First-principles data

polar orthorhombic (Pca21) HfO2 with Ba on 3.12% of the cation sites and Ta on 6.25% of the cation sites, stress-free, one quasi-random Hf29Ta2BaO64 cell by LDA => mean static permittivity (at fixed strain) 22.5, static permittivity along the long axis a (at fixed strain) 20.3, static permittivity along b (at fixed strain) 25.3, static permittivity along the polar axis c (at fixed strain) 21.9